With DFT-r2SCAN, we obtain for ThPb (I41/amd) a states at the Fermi level per eV per atom of its element (Th 6d) of 0.95, a states at the Fermi level per eV per atom of its element (Th 5f) of 0.40, a states at the Fermi level per eV per atom of its element (Pb 6s) of 0.024 and a states at the Fermi level per eV per atom of its element (Pb 6p) of 0.24. Calculations on SrPd6SiAs3 (P-6m2, no. 187) with DFT-r2SCAN yield a states at the Fermi level per eV per atom of its element (Sr 4d) of 0.32, a states at the Fermi level per eV per atom of its element (Pd 4d) of 0.42, a states at the Fermi level per eV per atom of its element (Si 3p) of 0.64, a states at the Fermi level per eV per atom of its element (As 4s) of 0.13 and a states at the Fermi level per eV per atom of its element (As 4p) of 0.59. With DFT-r2SCAN, we obtain for Mg6Ag10Zn (P-31m, no. 162) a states at the Fermi level per eV per atom of its element (Ag 4d) of 0.033 and a states at the Fermi level per eV per atom of its element (Zn 3d) of 0.003. With r2SCAN+rVV10, we obtain for Ta2TeSe8 (I422) a states at the Fermi level per eV per atom of its element (Ta 5d) of 0.22, a states at the Fermi level per eV per atom of its element (Te 5s) of 0.001, a states at the Fermi level per eV per atom of its element (Te 5p) of 0.051 and a states at the Fermi level per eV per atom of its element (Se 4p) of 0.052. Calculations on Sc3SnN (Cmmm, no. 65) with DFT-r2SCAN yield a states at the Fermi level per eV per atom of its element (Sc 3d) of 0.69, a states at the Fermi level per eV per atom of its element (Sn 5s) of 0.007, a states at the Fermi level per eV per atom of its element (Sn 5p) of 0.11 and a states at the Fermi level per eV per atom of its element (N 2p) of 0.034. Calculations on Ba2Pd3Sn (R-3m, no. 166) with DFT-r2SCAN yield a states at the Fermi level per eV per atom of its element (Ba 5d) of 0.86, a states at the Fermi level per eV per atom of its element (Pd 4d) of 0.39, a states at the Fermi level per eV per atom of its element (Sn 5s) of 0.15 and a states at the Fermi level per eV per atom of its element (Sn 5p) of 0.48. Calculations on Fe2NiPdN (P4/mmm, no. 123) with DFT-r2SCAN yield a states at the Fermi level per eV per atom of its element (Fe 3d) of 0.81, a states at the Fermi level per eV per atom of its element (Ni 3d) of 0.80, a states at the Fermi level per eV per atom of its element (Pd 4d) of 0.40 and a states at the Fermi level per eV per atom of its element (N 2p) of 0.14. Calculations on Y3Ga4Al7 (C2/m, no. 12) with DFT-r2SCAN yield a states at the Fermi level per eV per atom of its element (Y 4d) of 0.41, a states at the Fermi level per eV per atom of its element (Ga 4s) of 0.069, a states at the Fermi level per eV per atom of its element (Ga 4p) of 0.17 and a states at the Fermi level per eV per atom of its element (Al 3p) of 0.14. With DFT-r2SCAN, we obtain for Sm2Ru3Ge5 (Ibam, no. 72) a states at the Fermi level per eV per atom of its element (Sm 5d) of 0.14, a states at the Fermi level per eV per atom of its element (Ru 4d) of 0.22, a states at the Fermi level per eV per atom of its element (Ge 4s) of 0.010 and a states at the Fermi level per eV per atom of its element (Ge 4p) of 0.087. With DFT-r2SCAN, we obtain for Hf3Zr3PtBi2 (P-62m) a states at the Fermi level per eV per atom of its element (Hf 5d) of 0.65, a states at the Fermi level per eV per atom of its element (Zr 4d) of 0.80, a states at the Fermi level per eV per atom of its element (Pt 5d) of 0.19, a states at the Fermi level per eV per atom of its element (Bi 6s) of 0.005 and a states at the Fermi level per eV per atom of its element (Bi 6p) of 0.045. With DFT-r2SCAN, we obtain for MoIr2Al8 (Immm) a states at the Fermi level per eV per atom of its element (Mo 4d) of 0.25, a states at the Fermi level per eV per atom of its element (Ir 5d) of 0.11 and a states at the Fermi level per eV per atom of its element (Al 3p) of 0.080. With DFT-r2SCAN, we obtain for Ta2NiB3 (Fmmm, no. 69) a states at the Fermi level per eV per atom of its element (Ta 5d) of 0.26, a states at the Fermi level per eV per atom of its element (Ni 3d) of 0.21 and a states at the Fermi level per eV per atom of its element (B 2p) of 0.050. With DFT-r2SCAN, we obtain for Ca2Cu3Al2 (C2/m, no. 12) a states at the Fermi level per eV per atom of its element (Ca 3d) of 0.46, a states at the Fermi level per eV per atom of its element (Cu 3d) of 0.094 and a states at the Fermi level per eV per atom of its element (Al 3p) of 0.61. With DFT-r2SCAN, we obtain for SrIn6Ga2 (P4/mmm) a states at the Fermi level per eV per atom of its element (Sr 4d) of 0.40, a states at the Fermi level per eV per atom of its element (In 5s) of 0.15, a states at the Fermi level per eV per atom of its element (In 5p) of 0.29, a states at the Fermi level per eV per atom of its element (Ga 4s) of 0.047 and a states at the Fermi level per eV per atom of its element (Ga 4p) of 0.35. Calculations on La2PtAl3 (P6_3/mmc, no. 194) with DFT-r2SCAN yield a states at the Fermi level per eV per atom of its element (La 5d) of 0.98, a states at the Fermi level per eV per atom of its element (La 4f) of 0.11, a states at the Fermi level per eV per atom of its element (Pt 5d) of 0.28 and a states at the Fermi level per eV per atom of its element (Al 3p) of 0.30. With DFT-r2SCAN, we obtain for YNi2Tl (Pmma, no. 51) a states at the Fermi level per eV per atom of its element (Y 4d) of 0.51, a states at the Fermi level per eV per atom of its element (Ni 3d) of 0.73, a states at the Fermi level per eV per atom of its element (Tl 6s) of 0.044 and a states at the Fermi level per eV per atom of its element (Tl 6p) of 0.44. Calculations on Mg14BiSb (P-6m2) with DFT-r2SCAN yield a states at the Fermi level per eV per atom of its element (Bi 6s) of 0.013, a states at the Fermi level per eV per atom of its element (Bi 6p) of 0.27, a states at the Fermi level per eV per atom of its element (Sb 5s) of 0.013 and a states at the Fermi level per eV per atom of its element (Sb 5p) of 0.22. With DFT-r2SCAN, we obtain for La3NiCu2 (Pnma, no. 62) a states at the Fermi level per eV per atom of its element (La 5d) of 1.24, a states at the Fermi level per eV per atom of its element (La 4f) of 0.11, a states at the Fermi level per eV per atom of its element (Ni 3d) of 0.30 and a states at the Fermi level per eV per atom of its element (Cu 3d) of 0.088. With DFT-r2SCAN, we obtain for TaNb6Al (Pm-3, no. 200) a states at the Fermi level per eV per atom of its element (Ta 5d) of 0.76, a states at the Fermi level per eV per atom of its element (Nb 4d) of 0.87 and a states at the Fermi level per eV per atom of its element (Al 3p) of 0.17. With r2SCAN+rVV10, we obtain for Sr2LaInO (P4/mmm, no. 123) a states at the Fermi level per eV per atom of its element (Sr 4d) of 0.16, a states at the Fermi level per eV per atom of its element (La 5d) of 0.29, a states at the Fermi level per eV per atom of its element (La 4f) of 0.020, a states at the Fermi level per eV per atom of its element (In 5s) of 0.001, a states at the Fermi level per eV per atom of its element (In 5p) of 0.093 and a states at the Fermi level per eV per atom of its element (O 2p) of 0.002. With DFT-r2SCAN, we obtain for Ti2Co4Al3 (P-3m1, no. 164) a states at the Fermi level per eV per atom of its element (Ti 3d) of 0.68, a states at the Fermi level per eV per atom of its element (Co 3d) of 0.47 and a states at the Fermi level per eV per atom of its element (Al 3p) of 0.19. With DFT-r2SCAN, we obtain for LaCo2BP (I4mm, no. 107) a states at the Fermi level per eV per atom of its element (La 5d) of 0.94, a states at the Fermi level per eV per atom of its element (La 4f) of 0.12, a states at the Fermi level per eV per atom of its element (Co 3d) of 0.86, a states at the Fermi level per eV per atom of its element (B 2p) of 0.10 and a states at the Fermi level per eV per atom of its element (P 3p) of 0.35. With DFT-r2SCAN, we obtain for CaY4Al5 (P4/mmm, no. 123) a states at the Fermi level per eV per atom of its element (Ca 3d) of 0.39, a states at the Fermi level per eV per atom of its element (Y 4d) of 0.54 and a states at the Fermi level per eV per atom of its element (Al 3p) of 0.20. Calculations on Ba6AgI5 (C2/m, no. 12) with r2SCAN+rVV10 yield a states at the Fermi level per eV per atom of its element (Ag 4d) of 0.038, a states at the Fermi level per eV per atom of its element (Ba 5d) of 0.86 and a states at the Fermi level per eV per atom of its element (I 5p) of 0.042.